First-principles data

formula & functional & remark & result \\
\hline
free-standing 2H-MoSe$_{2}$ monolayer with O at the Se site & HSE06 hybrid DFT & a lower bound, as the guest's own compounds aren't counted; not checked against measurements & neutral dopant formation energy in Mo-rich conditions with O$_{2}$(g) as the O reference -2.30 eV; neutral dopant formation energy in Se-rich conditions with O$_{2}$(g) as the O reference -1.15 eV \\
Ti on W's site beside a vacancy of Se in free-standing monolayer 2H-WSe2 & r2SCAN+rVV10 & a lower bound, as the guest's own compounds aren't counted; not checked against measurements & W-rich formation energy for charge state q = 0, with titanium supplied from its hcp metal 1.09 eV; Se-rich formation energy for charge state q = 0, with titanium supplied from its hcp metal 0.28 eV \\
substitutional Hf on the Mo site next to S vacancy in freestanding 2H-MoS$_{2}$ monolayer & r2SCAN+rVV10 & not checked against measurements & formation energy when neutral (from hcp Hf, bcc Mo and α-S) 2.33 eV \\
free-standing 2H-WS$_{2}$ monolayer with Y at the W site & rev-vdW-DF2 & a lower bound, as the guest's own compounds aren't counted; not checked against measurements & W-rich formation energy for charge state q = 0, with yttrium supplied from its hcp metal 0.85 eV; S-rich formation energy for charge state q = 0, with yttrium supplied from its hcp metal -1.64 eV \\
monolayer 2H-MoTe$_{2}$:V (free-standing), V on the Mo site with an adjacent vacancy of Te & HSE06 hybrid DFT & a hybrid suits the metal reservoir poorly; not checked against measurements & formation energy when neutral (from bcc V, bcc Mo and solid Te) 2.22 eV \\